First-principles data

formula; space group; method; N(EF) [per eV per atom]
Cu2MoBr6; C2/m; r2SCAN+U+rVV10; 0.62
Sr8In; I4/mmm; r2SCAN; 0.78
Ba2Pt4GaSn3; P-4m2; r2SCAN; 0.60
Zr5Ge2Te2; Cmce; r2SCAN; 0.39
PtCu4Au3; I4/mmm; r2SCAN; 0.26
Ni3Ga2Al; P4/mmm; r2SCAN; 0.41
BaAuBi; P63/mmc; r2SCAN+rVV10; 0.038
Y12Cu5Sn; Immm; r2SCAN; 0.72
Y5SnSe5; C2/m; r2SCAN+rVV10; 0.20
Co3PtTe8; C2/m; r2SCAN+rVV10; 0.40
γ-TiH; P42/mmc; r2SCAN; 0.44
Zr6Pd5Cu; P-1; r2SCAN; 0.79
SrRu2Al10; Cmcm; r2SCAN; 0.33
Ag2PO4; I4/mmm; r2SCAN; 0.38
ZrGaSn; Cmcm; r2SCAN; 0.47
Ba2Pt3AgGe4; P-4m2; r2SCAN; 0.50
Ni2IrPd; R-3m; r2SCAN; 0.78
MnNi4Ga; C2/m; r2SCAN; 0.67
LaMgGeH; P4/nmm; r2SCAN; 0.028
Ca2NiRh3Ge4; P-4m2; r2SCAN; 0.58
SrNiRhAl5; Imm2; r2SCAN; 0.39
InGa; Pmmm; r2SCAN; 0.39
Y2Pt6Ge; C2/m; r2SCAN; 0.36
BaZnAsO; P-3m1; r2SCAN; 0.018